Computed values

We ran r2SCAN on HSE06 geometries on a Cu_Si center in 4H-SiC (4H polytype, charge -2, spin 1/2, on the hexagonal site of Si, about Cs symmetry) and found that its net unpaired spin on all carbon atoms combined is 0.56 electrons, its net unpaired spin on all copper atoms combined is 0.39 electrons and its net unpaired spin on all silicon atoms combined is 0.05 electrons.